In the lab, RuO2 (P42/mnm) shows a formation enthalpy of -72.8 kcal/mol (298 K). We ran MS-PBEl on cubic ruthenium dioxide (RuO$_2$) [Pa$\bar{3}$, No. 205] (remark: doubtful: it includes the strain energy of another functional's geometry) and found that its formation enthalpy is -0.84 eV atom⁻¹.
We ran RPA@r2SCAN on orthorhombic Ni1 Pt1 Ru1 V1 [Pmmm, No. 47] and found that its formation enthalpy is -0.32 eV atom⁻¹.
We ran PET-MAD-S 1.6 (machine-learned potential) on tetragonal Ca1 Na2 Sb2 Sr1 [P$\bar{4}$m2, No. 115] (m/n superlattice, m = 1, n = 1) and found that its K$_0$ is 27 GPa.
When orthorhombic silicon disulfide is calculated with LDA+SOC, the calculated band gap is 2.68 eV.